First-principles data

r2SCAN+rVV10, for the best-conducting or the mean polarisation run on Ba2SnSbO6 [R3m, No. 160] finished: photon energy for an interband contribution of 1 to the imaginary permittivity (light polarized along the best-conducting direction or polarization-averaged) = 1.72 eV